Simulation summary

cubic Zr6Ir7Al16 [No. 225]
functional: DFT (r2SCAN)
dω/dP of the highest-frequency phonon: 3.9 cm-1/GPa
Grüneisen parameter of the highest-frequency mode: 1.64
lowest mode Grüneisen constant from 50 cm-1 upwards: 1.18
elastic bulk modulus: 169 GPa